First-principles data

HSE06 on r2SCAN geometries run on Zn2SnO4 (P4122) doped with 3.1×10^21 cm^-3 In on Zn sites (12.5% substitution), ordered array of neutral impurities, 4 nearest-neighbor O, pure host's r2SCAN lattice, local symmetry 2, spin-orbit coupling neglected (remark: this method missed its lab check; another form is close in energy, and other methods may prefer it) finished: optical effective mass along c (undoped host with as many electrons in rigid bands) = 0.556 m_e, optical effective mass perpendicular to c (undoped host with as many electrons in rigid bands) = 0.573 m_e